Calculated properties

the reaction RhO(EtCp)* → Rh(EtCp)* + O* on Rh(100) by harmonic transition-state theory on optB88-vdW//rev-vdW-DF2 (remark: the same calculation in rev-vdW-DF2 missed its lab check on barriers) -> log10 of the reverse rate coefficient in s⁻¹ per surface site at 300 °C, for unit coverages of the reacting species 8.0
reaction MoHCp(CO)3* + O* → MoH(cyclo[CCHCHCHCH])(CO)3* + OH* on Mo(110) by harmonic transition-state theory on RPBE//rev-vdW-DF2 (remark: an adsorbate's ring lies on the surface, and has nearly left its metal; a much lower path may exist) -> log10 of the reverse rate coefficient in s⁻¹ per surface site at 300 °C, for unit coverages of the reacting species -2.9
splitting of SiH$_3$CH$_2$CHCH$_2$* into CH$_2$CHCH$_2$* and SiH$_3$* on the (010) face of NiSi terminated by nickel and silicon (b the shortest axis, c the longest) by harmonic transition-state theory on optB88-vdW//rev-vdW-DF2 (remark: the same calculation in rev-vdW-DF2 missed its lab check on barriers; a pose with a barely broken bond is lower; a much lower path may exist) -> log10 of the reverse rate coefficient in s⁻¹ per surface site at 300 °C, for unit coverages of the reacting species 2.9
reaction Ru(CH3C(CH2)CC(CH2)CH3)(dmpd)* → Ru(dmpd)* + CH3C(CH2)CC(CH2)CH3* on Ru(10-11), dmpd: 2,4-dimethylpentadienyl by harmonic transition-state theory on r2SCAN+rVV10//rev-vdW-DF2 (remark: the same calculation in rev-vdW-DF2 missed its lab check on barriers) -> log10 of the reverse rate coefficient in s⁻¹ per surface site at 300 °C, for unit coverages of the reacting species 0.9
CH$_3$CH$_2$OH* → CH$_3$CH$_2$O* + H* on Ir(111) precovered with 2.9 CH$_2$CHCH$_2$/nm², 1.03 nm² cell by harmonic transition-state theory on rev-vdW-DF2 (remark: this method missed its lab check on clean surfaces' barriers; the layer rearranges into a higher form than its reference, and a lower one may exist) -> log10 of the reverse rate coefficient in s⁻¹ per surface site at 300 °C, for unit coverages of the reacting species 7.5
reaction Si$_3$H$_8$* → SiH$_3$SiH$_2$* + SiH$_3$* on Si-terminated tetragonal MoSi$_2$(112) precovered with 14.5 F per nm², 1.24 nm² cell by harmonic transition-state theory on r2SCAN+rVV10//rev-vdW-DF2 (remark: the same calculation in rev-vdW-DF2 missed its lab check on clean surfaces' barriers; the surface itself rearranges; the layer rearranges into a higher form than its reference, and a lower one may exist; an adsorbed state may be short-lived; the layer has a lower arrangement that the search missed; counts from the reactant's rearranged layer; may include a further rebuilding of the surface; no saddle, and the path may rise further) -> log10 of the reverse rate coefficient in s⁻¹ per surface site at 300 °C, for unit coverages of the reacting species -3.8
surface reaction CF$_2$CCHC(CF$_2$)O* → CFCCHC(CF$_2$)O* + F* over θ-CuAl$_2$(101) (Al/Cu termination) by harmonic transition-state theory on rev-vdW-DF2 (remark: this method missed its lab check on barriers; the surface itself rearranges) -> log10 of the reverse rate coefficient in s⁻¹ per surface site at 300 °C, for unit coverages of the reacting species -4.9